Task: estimate the transition-state theory on optB88-vdW//r²SCAN+rVV10 result for the reaction O-H* + HfCp(OMe)3 → O-Hf(OMe)3* + CpH (HfCp(OMe)3 = (cyclopentadienyl)trimethoxohafnium) at a full inhibitor layer of aniline (bound by aniline + OH* → C6H6N* + H2O; 4.2 per nm²), less one molecule per cell, on amorphous HfO2 surface bearing 6.7 OH groups per nm² (cell footprint 1.19 nm², gas pressure set to 10 Pa) (remark: not checked against measurements; a higher saddle may lie on the way; one patch of a glass that a learned potential made; the top may be a constrained point on the way into the layer; with estimated vibrations).
Answer: log10 of the rate constant of the reaction from the adsorbed state in s⁻¹ (250 °C) -2.0